Computed values

| Crystal | Space group | System | Theory | Remark | Result |
|---|---|---|---|---|---|
| AuCu | No. 221 | (110) surface plane, 10.8 Å thick layer | PBEsol | - | surface energy per unit area 1.28 J/m² |
| Ti<sub>4</sub>AuIn<sub>3</sub> | No. 123 | (110) surface plane, 6.2 Å thick layer | LDA | doubtful: it includes the strain energy of another functional's geometry | surface energy per unit area 1.73 J/m² |
| ScHfRhZn | No. 99 | lithium substitutional on zinc, 1/8 substitution | r²SCAN+SOC | doubtful: it includes the strain energy of another functional's geometry | ΔE<sub>sub</sub> 0.94 eV |
| Sr<sub>2</sub>MgRh<sub>4</sub>Ge<sub>3</sub> | No. 115 | neutral germanium antisite on the rhodium site (site 2 of 3), cell size N<sub>atoms</sub> = 30 | r2SCAN | - | average outward relaxation of the first-neighbor shell around the defect 0.077 Å; largest displacement of a host atom 0.079 Å |
| SrZrPd<sub>2</sub> | No. 123 | neutral zirconium vacancy, 32-atom supercell, referenced to the pure elements | HSE06 | doubtful: it includes the strain energy of another functional's geometry | formation enthalpy 2.86 eV |
| AlB2 | P6/mmm | O substituting for B, 2.08% O | r2SCAN | - | a-axis lattice constant 3.007 Å; cell parameter along the c axis 3.292 Å; mean dopant-site bond length (CN = 3) 1.825 Å; relative change in mean atomic volume 1.672 % |
| Fe2PtPd | P4/mmm | - | GAM | - | total magnetic moment per atom 1.73 μB per atom |
| ordered AlP<sub>0.4</sub>As<sub>0.6</sub> | No. 5 | - | PET-MAD-S 1.6 (machine-learned potential) | - | average volume per atom 21.9 Å³/atom |
| LuBiO<sub>4</sub> | No. 15 | (010) surface plane, 16.4 Å thick layer | HSE06 | - | mean nearest-neighbour (NN) spacing 2.044 Å; separation of the film's two opposite outermost atomic planes 15.83 Å; shortest nearest-neighbor distance 1.986 Å |
| MgCd<sub>5</sub>STe<sub>5</sub> | No. 156 | neutral sulfur antisite on the tellurium site (site 2 of 5), 36-atom supercell, referenced to the pure elements | r²SCAN+D3(BJ)-ATM | - | formation enthalpy -0.53 eV |
| VRu3Si2 | P4/mmm | (110) surface, 4.1 Å film | HSE06 | doubtful | work function Φ 4.63 eV |
| CaInBr3 | Cmcm | (110) surface, 8.0 Å film | HSE06 | - | calculated E<sub>g</sub> (direct) 3.768 eV |
| In<sub>3</sub>Ga<sub>2</sub>Al<sub>3</sub>P<sub>8</sub> | No. 6 | neutral phosphorus self-interstitial, 32-atom supercell, referenced to the pure elements | MACE-MPA-0 (machine-learned potential) | - | formation enthalpy 2.21 eV |
| Ca<sub>3</sub>Cu<sub>7</sub>MgZn | No. 160 | - | HSE06 | - | electronic density of states near the Fermi level (within about 0.4 eV) 0.400 states/eV per atom |
| MgLaSi<sub>2</sub> | No. 141 | (110) surface plane, 4.5 Å thick layer | r2SCAN | - | work function Φ 3.50 eV |
| Li2TeF6 | P312 | - | WC | - | hole effective mass (harmonic mean over directions) 2.198 m₀; Voigt–Reuss–Hill shear modulus 16.08 GPa; VRH-averaged elastic modulus E 41.76 GPa; elastic modulus C<sub>11</sub> 65.44 GPa; elastic modulus C<sub>12</sub> 28.35 GPa; elastic modulus C<sub>13</sub> 21.59 GPa |
| ordered Ga<sub>0.2</sub>Al<sub>0.8</sub>N | No. 87 | (110) surface plane, 13.7 Å thick layer | HSE06 | - | ionisation energy 5.81 eV |
| TiIrGe | No. 62 | (001) surface plane, 14.7 Å thick layer | r2SCAN | - | mean nearest-neighbour (NN) spacing 2.522 Å; separation of the film's two opposite outermost atomic planes 13.53 Å; shortest nearest-neighbor distance 2.408 Å |
| CaMo<sub>2</sub>O<sub>6</sub> | No. 12 | - | BLYP | doubtful: it includes the strain energy of another functional's geometry | formation energy per atom -2.42 eV atom⁻¹ |
| V<sub>5</sub>Pd | No. 12 | (110) surface plane, 11.4 Å thick layer | r2SCAN | - | electronic density of states near the Fermi level (within about 0.2 eV) 0.929 states/eV per atom |
| HgZn<sub>5</sub>Se<sub>2</sub>Te<sub>4</sub> | No. 143 | - | PBEsol | - | calculated width of the largest electronic gap close to E<sub>F</sub> 0.449 eV; calculated energy gap between occupied and unoccupied states 0.449 eV |
| Pd4CoNi3Ge4 | I-42m | - | PBEsol | - | average volume per atom 13.3 Å³/atom |
| MgAu<sub>2</sub>Bi | No. 123 | (110) surface plane, 4.8 Å thick layer | HSE12s | - | work function Φ 3.85 eV |
| Fe6Ga2B | P31m | neutral Fe vacancy (9-fold site), 27-atom cell, from the pure elements | BEEF-vdW | doubtful: it includes the strain energy of another functional's geometry | formation enthalpy 1.20 eV |